Computed values

At the DFT (r2SCAN) level, a neutral Se-on-W antisite (site 1 of 3) in W3MoSeTe7 (P3m1) (36-atom cell, from the pure elements) (remark: doubtful: it includes the strain energy of another functional's geometry) shows an energy of formation of 3.14 eV.
According to DFT (r2SCAN), a neutral Cu-on-Ru antisite defect (Cu_Ru) in rhombohedral Y₂Ru₃Cu (#166) (24-atom supercell, referenced to the pure elements) has an energy of formation of -0.01 eV.
At the SevenNet-0 (machine-learned potential) level, a neutral As vacancy defect (Vac_As) (site 1 of 6) in triclinic AlBAs₂ (#1) (24-atom supercell, referenced to the pure elements) shows an energy of formation of 2.61 eV.
At the SevenNet-l3i5 (machine-learned potential) level, a neutral P vacancy defect (Vac_P) (9-fold site) in trigonal MnPdP (#157) (27-atom supercell, referenced to the pure elements) shows an energy of formation of 2.18 eV.
According to PET-OMat-S (machine-learned potential), a neutral Y vacancy in Mg3Y3PtGa2 (P31m) (27-atom cell, from the pure elements) has an energy of formation of 2.96 eV.
According to SCAN+rVV10, neutral O at an interstitial site (Oᵢ) in cubic Ba₄SrB₃N₆ (#229) (28-atom supercell, referenced to the pure elements) (remark: doubtful: it includes the strain energy of another functional's geometry) has an energy of formation of -5.87 eV.
At the DFT (r2SCAN) level, a neutral Hf vacancy defect (Vac_Hf) (site 1 of 3) in rhombohedral Hf₅Ga₂N₃ (#166) (40-atom supercell, referenced to the pure elements) shows an energy of formation of 2.58 eV.
According to PET-MAD-S 1.6 (machine-learned potential), a neutral Ge vacancy defect (Vac_Ge) (site 6 of 8) in orthorhombic SnGe₈Si₃ (#25) (24-atom supercell, referenced to the pure elements) has an energy of formation of 1.91 eV.